Calculated properties

iridium diarsenide (P-1, No. 2) by r2SCAN+D4 => product of bulk resistivity and mean free path along the least favourable axis 62.0 10⁻¹⁶ Ω m², maximum-to-median ratio of the three principal plasma frequencies 1.37